compound	symmetry	system	method	remark	result
Y3Sc2InN6	Pmm2	-	SCAN	-	hole effective mass (harmonic mean over directions) 0.432 mₑ
Hf3TiS4Se4	Cm	isolated sheet, 2-layer slab	r2SCAN+D3(BJ)	-	hole effective mass (harmonic mean over directions) 0.199 mₑ
K3ScH5F	P1	-	HSE06	doubtful	hole effective mass (harmonic mean over directions) 2.039 mₑ
Al5PAsSb3	Imm2	-	r2SCAN	-	hole effective mass (harmonic mean over directions) 0.249 mₑ
Sr2Pb4I5Br7	Pm	-	TASK	-	hole effective mass (harmonic mean over directions) 1.750 mₑ
Sn3S5Se	P31m	isolated sheet, 2-layer slab	LDA	-	hole effective mass (harmonic mean over directions) 1.544 mₑ
Sn2SiS4	Cm	-	TASK	doubtful: the cells may differ in a second way, such as a distortion that only some of them made, so their differences needn't come from the stated change	hole effective mass (harmonic mean over directions) 0.750 mₑ
KInAs	P-1	-	r2SCAN+D3(BJ)	-	hole effective mass (harmonic mean over directions) 0.770 mₑ
Cs2La2SnPbF12	P3	-	rSCAN	doubtful	hole effective mass (harmonic mean over directions) 6.098 mₑ
Sr2Ga2TaNbO10	P-1	-	LDA	-	hole effective mass (harmonic mean over directions) 2.464 mₑ
Pb2CdSTe2	P-3m1	-	r2SCAN+rVV10	-	hole effective mass (harmonic mean over directions) 0.513 mₑ
AcZnAsO	P4/nmm	-	TASK	-	hole effective mass (harmonic mean over directions) 0.395 mₑ
barium indate	C2/m	-	r2SCAN	doubtful	hole effective mass (harmonic mean over directions) 1.520 mₑ
LiZrRhSn	F-43m	-	N12	doubtful	hole effective mass (harmonic mean over directions) 0.977 mₑ
Au2HgGeS4	Pmn21	-	PBEsol	doubtful	hole effective mass (harmonic mean over directions) 1.029 mₑ
Ca3MgSO3	Amm2	-	PBEsol	-	hole effective mass (harmonic mean over directions) 0.704 mₑ; maximum zone-centre vibrational frequency of the computational cell 437.8 cm^-1
La2InGaO6	C2/m	-	r2SCAN	doubtful	hole effective mass (harmonic mean over directions) 1.660 mₑ
MgBrAt	C2/m	-	r2SCAN+D3(BJ)	doubtful	hole effective mass (harmonic mean over directions) 0.663 mₑ
Bi6Se4S2Te3	P-1	-	r2SCAN	-	hole effective mass (harmonic mean over directions) 0.749 mₑ
LaTlSSe	R3m	-	rMS-RPBEl	-	hole effective mass (harmonic mean over directions) 0.412 mₑ
Sr3PbO4	Pm-3m	-	SCAN	-	hole effective mass (harmonic mean over directions) 0.176 mₑ
Mg2CuInS4	I-42m	-	PBEsol	-	hole effective mass (harmonic mean over directions) 0.582 mₑ; Hill shear modulus 21.24 GPa; E_VRH 57.54 GPa; C11 81.54 GPa; C12 59.27 GPa
YLuGe2O7	C2	-	AM05	-	hole effective mass (harmonic mean over directions) 2.086 mₑ; mixing energy relative to Lu2Ge2O7 and Y2Ge2O7 in the C2/m structure -5.433 meV per atom
SnGeSb4Te8	C2/m	sheet, 1 layer	r2SCAN+rVV10	-	hole effective mass (harmonic mean over directions) 0.377 mₑ
HfPt2S6	R-3	-	r2SCAN+D3(BJ)-ATM	-	hole effective mass (harmonic mean over directions) 1.111 mₑ
Mg2CdZnO4	Cm	-	r2SCAN	doubtful	hole effective mass (harmonic mean over directions) 0.904 mₑ
Sc2Se3	R-3c	-	PBEsol	-	hole effective mass (harmonic mean over directions) 0.267 mₑ
PbB2O3F2	P31m	-	TASK	doubtful	hole effective mass (harmonic mean over directions) 1.825 mₑ
Ta3NbSn2O12	P1	-	r2SCAN	-	hole effective mass (harmonic mean over directions) 1.114 mₑ; mixing energy relative to Ta2SnO6 and Nb2SnO6 in the C2/c structure 0.047 meV per atom
FrAsSe3	P2_1	-	r2SCAN	-	hole effective mass (harmonic mean over directions) 1.990 mₑ
rutile SnO2	P42/mnm	-	revTPSS	-	hole effective mass (harmonic mean over directions) 1.358 mₑ
Cs2Ga2AsPO	Cm	-	PBEsol	doubtful	hole effective mass (harmonic mean over directions) 0.507 mₑ